At the HSE06 level, NdInOSe2 (space group P4/nmm) (at 4.5 GPa) shows a largest spin moment on one atom of 2.879 μB.